Q: What does DFT-r2SCAN give for Ni2GaAl [P4/mmm]?
A: The V/N is 12 Å^3/atom.

Q: What does DFT-PBEsol give for orthorhombic RbCa₂Cl₅ [Immm] (at 1.5 gigapascals)?
A: The wavenumber of the lowest-lying optical phonon at the Brillouin zone centre (negative if imaginary) is 54.55 cm-1, the average electronic part of the relative permittivity is 3.075 and the orientationally averaged refractive index in the long-wavelength limit is 1.754.